{"compound": "InAs0.75P0.25/CdS0.125Se0.875 on GaSb(110)", "method": "HSE06 + spin-orbit coupling", "remark": "this method failed a lab check: barrier for electrons", "conduction-band edge of CdS₀.₁₂₅Se₀.₈₇₅ above that of InAs₀.₇₅P₀.₂₅ [eV]": 0.239}